O$_{3}$TeZr$_{2}$ (Pcca, no. 54), ion: O, by: vacancy, directions: 1 | r2SCAN+rVV10 (on a learned potential's structures, which DFT didn't relax again where its forces were small, with any size correction from that potential's own relaxations) (remark: here with no correction for the supercell's size) | migration energy for vacancy-mediated O diffusion along the most favorable pathway 0.19 eV
Ca$_{2}$O$_{7}$SbTa (C2/m, no. 12), ion: O, by: vacancy, directions: 1 | r2SCAN (on a learned potential's structures, which DFT didn't relax again where its forces were small, with any size correction from that potential's own relaxations) (remark: here with no correction for the supercell's size) | migration energy for vacancy-mediated O diffusion along the most favorable pathway 3.64 eV
O$_{6}$Pd$_{3}$Sr (Cmmm, no. 65) | r2SCAN (on a learned potential's structures, which DFT didn't relax again where its forces were small, with any size correction from that potential's own relaxations) | migration energy for vacancy-mediated O diffusion along the most favorable pathway 1.69 eV
geikielite (MgTiO3) (R-3), ion: O, by: vacancy, directions: 1 | r2SCAN+U (on a learned potential's structures, which DFT didn't relax again where its forces were small, with any size correction from that potential's own relaxations) | migration energy for vacancy-mediated O diffusion along the most favorable pathway 0.80 eV
ClO$_{3}$Sn$_{2}$Y (P4/nmm, no. 129), ion: O, by: vacancy, directions: 1 | r2SCAN (on a learned potential's structures, which DFT didn't relax again where its forces were small, with any size correction from that potential's own relaxations) | migration energy for vacancy-mediated O diffusion along the most favorable pathway 0.28 eV
ilmenite-type cadmium titanate, ion: O, by: vacancy, directions: 1 | PBEsol (on a learned potential's structures, which DFT didn't relax again where its forces were small, with any size correction from that potential's own relaxations) | migration energy for vacancy-mediated O diffusion along the most favorable pathway 0.77 eV
ordered Hf$_{0.5}$Ti$_{0.5}$O$_{2}$ (Pmma, no. 51), ion: O, by: vacancy, directions: 1 | r2SCAN+U (on a learned potential's structures, which DFT didn't relax again where its forces were small, with any size correction from that potential's own relaxations) | migration energy for vacancy-mediated O diffusion along the most favorable pathway 0.24 eV
Sr18Co12O35 (P1) | r2SCAN+U (on a learned potential's structures, which DFT didn't relax again where its forces were small, with any size correction from that potential's own relaxations) (remark: here with no correction for the supercell's size) | migration energy for vacancy-mediated O diffusion along the most favorable pathway 0.44 eV
CeO$_{6}$Ti$_{2}$ (C2/m, no. 12), ion: O, by: vacancy, directions: 1 | r2SCAN+rVV10 (on a learned potential's structures, which DFT didn't relax again where its forces were small, with any size correction from that potential's own relaxations) (remark: here with no correction for the supercell's size) | migration energy for vacancy-mediated O diffusion along the most favorable pathway 0.45 eV
Th2O3Te (P4/nmm), ion: O, by: vacancy, directions: 1 | r2SCAN+rVV10 (on a learned potential's structures, which DFT didn't relax again where its forces were small, with any size correction from that potential's own relaxations) | migration energy for vacancy-mediated O diffusion along the most favorable pathway 0.69 eV
titanium dioxide-II | r2SCAN+rVV10 (on a learned potential's structures, which DFT didn't relax again where its forces were small, with any size correction from that potential's own relaxations) | migration energy for vacancy-mediated O diffusion along the most favorable pathway 1.15 eV